Calculated properties

Formula	Space group	Functional	Result
Bi2 Mg1 Se4	No. 74	r²SCAN	G-modulus 27 GPa; Young's modulus 67 GPa
Hf1 Os1 V1	No. 74	r²SCAN	G-modulus 83 GPa; Young's modulus 222 GPa
Li1 Na2 Pd2(001) surface	No. 139	r²SCAN	work function 2.7 eV
Cd4 S7 Te1	No. 146	r2SCAN+rVV10	V/N 22 Å³ per atom
NbXeF7	P-1	a fit to the RPA's screening (on r2SCAN's bands)	inverse range of the dielectric screening 1.32 Å⁻¹
Nb3 Re5 Ta2	No. 123	r²SCAN	density 16.10 g cm⁻³; energy relative to the most stable decomposition products 1 meV atom⁻¹; cohesion energy 7.71 eV per atom; density of states at the Fermi level 0.22 per eV per atom
Co3 Rh1 Sn4	No. 189	r²SCAN	V/N 18 Å³ per atom
Cs2 S8 Sn2 Zn3	No. 5	r²SCAN	V/N 25 Å³ per atom
Cu1 Li11 Na4 O32 Si8 Sr8	No. 82	r²SCAN	net magnetization 0.0 Bohr magnetons per atom
Pd8 S1	No. 166	r²SCAN	density 10.28 g cm⁻³; energy relative to the most stable decomposition products 82 meV atom⁻¹; cohesion energy 4.00 eV per atom; density of states at the Fermi level 1.01 per eV per atom
Al1 Be2 Ir1	No. 225	r2SCAN+rVV10	net magnetization 0.0 Bohr magnetons per atom
Co2 Ir1	No. 164	r²SCAN	G-modulus 132 GPa; Young's modulus 334 GPa
crichtonite-type BaMn₃Ti₁₈O₃₈	-	r2SCAN+U	density 4.46 g cm⁻³; energy relative to the most stable decomposition products -1 meV atom⁻¹
Ba1 Cd1 Mo1 O6 Sr1	No. 4	r2SCAN+rVV10	energy of the next band above the CBM at the same k-point, relative to the CBM 0.29 eV; minimum VB1–VB2 splitting over states near the VBM 0.00 eV; smallest principal effective mass of holes 1.44 m_0; largest principal effective mass of holes 1.98 m_0; abs(E_v↑ − E_v↓) 0.00 eV; splitting between the top two valence bands at the VBM 0.01 eV
F1 I2 In1 Sr1	No. 129	optB86b-vdW	calculated bandgap 1.7 eV
C2 F5 N2 Sb1	No. 63	r2SCAN+rVV10	position of the hole polaron level relative to the valence band edge 3.22 eV; E_ST(h⁺) 0.88 eV